DFT results

| Formula | Space group | System | Functional | Wavenumber of the lowest-lying optical phonon at the Brillouin zone centre (negative if imaginary) [1/cm] |
|---|---|---|---|---|
| monoclinic Zr2CoNi | P2_1/m | ε_biax = +1% in the (001) plane | MACE-MPA-0 (machine-learned potential) | 71.49 |